When a Ru-for-Ga substitution (RuGa) in hexagonal GaN (charge -1, spin 2, about Cs symmetry, nucleus: Ga with 4 N at 1.90 to 1.96 Å, 3.24 Å from the atom with the most spin, mean of 2 alike) is calculated with HSE (remark: the ground state is unsure; the isotropic part lacks core polarization), the ⁶⁹Ga isotropic hyperfine coupling is 3.47 MHz and the ⁶⁹Ga anisotropic hyperfine parameter b (A∥ = a + 2b) is -0.55 MHz.